First-principles data

At the DFT-LDA level, Cu₃TaSe₃S (R3m, rhombohedral) (remark: doubtful: it includes the strain energy of another functional's geometry) shows a mixing enthalpy with respect to P4̄3m Cu₃TaSe₄ and P4̄3m Cu₃TaS₄ of -4.279 meV atom⁻¹.